Computed values

formula; system; method; remark; 10 eV total electron ionisation (EI) cross-section [Å²]; 12 eV total electron ionisation (EI) cross-section [Å²]; 15 eV total electron ionisation (EI) cross-section [Å²]; 20 eV total electron ionisation (EI) cross-section [Å²]; 30 eV total electron ionisation (EI) cross-section [Å²]; 50 eV total electron ionisation (EI) cross-section [Å²]
gaseous ZnH(OtBu); name: (tert-butoxo)hydridozinc; binary-encounter-Bethe (BEB) theory on Hartree-Fock orbitals with an ωB97M-V threshold; not checked against measurements; 0.0714; 0.365; 1.52; 4.66; 9.47; 13.8